First-principles data

baddeleyite-type hafnium(IV) oxide, Mg_Hf–V_O center, charge -1, spin 1/2, on the O site with 3 Hf at a mean 2.08 Å, about C1 symmetry, nucleus: O with 2 Hf at 1.99 to 2.01 Å and 1 Mg at 2.11 Å, 3.63 Å from the atom with the most spin by HSE06 => principal ¹⁷O hyperfine value (smallest in size) -10.4 MHz, principal ¹⁷O hyperfine value (middle in size) -10.4 MHz, principal ¹⁷O hyperfine value (largest in size) -16.8 MHz, core-polarization part of the isotropic ¹⁷O hyperfine coupling 1.47 MHz
α-aluminum(III) oxide in R-3c, O_i defect, charge +1, spin 1/2, about C1 symmetry, nucleus: O with 1 O at 1.33 Å and 1 Al at 1.76 Å, part of the defect and with the most spin by HSE06 => principal ¹⁷O hyperfine value (smallest in size) 62.4 MHz, principal ¹⁷O hyperfine value (middle in size) 64.5 MHz, principal ¹⁷O hyperfine value (largest in size) -251 MHz, core-polarization part of the isotropic ¹⁷O hyperfine coupling 88.0 MHz